Calculated properties

At the GGA-PBE level, BiFeO<sub>6</sub>Sc<sub>2</sub> (space group Cm, no. 8) (biaxially strained by +2% in the (001) plane) shows a magnetic moment of 0.50 μ_B/atom.